Simulation summary

When a nearest-neighbor Mn_Ga–V_Ga pair in GaN (gallium nitride) (q = -2, S = 3/2, approximate Cs symmetry) is calculated with r²SCAN on HSE06 geometries (remark: may be spin-contaminated), the spin population summed over all Ga atoms is 0.12 electrons, the spin population summed over all Mn atoms is 3.00 electrons and the spin population summed over all N atoms is -0.12 electrons. When the Ta_Ga defect in GaP (gallium phosphide) (q = 0, S = 1, ~Td) is calculated with PBEsol on HSE06 geometries, the spin population summed over all Ga atoms is 0.37 electrons, the spin population summed over all P atoms is 0.44 electrons and the spin population summed over all Ta atoms is 1.19 electrons. We ran r²SCAN on HSE06 geometries on the Sr_Ga defect in β-gallium oxide (0 charge state, spin-1/2, at the Ga site with 6 O neighbors at an average distance of 2.00 Å, near-C1 symmetry) (remark: a lower, rearranged state exists) and found that its spin population summed over all Ga atoms is -0.02 electrons, its spin population summed over all O atoms is 1.01 electrons and its spin population summed over all Sr atoms is 0.01 electrons. We ran HSE06 on the Ga_Ge defect in tetragonal germanium dioxide (q = 0, S = 1/2, approximate Cs symmetry) and found that its spin population summed over all Ga atoms is -0.01 electrons, its spin population summed over all Ge atoms is -0.02 electrons and its spin population summed over all O atoms is 1.03 electrons.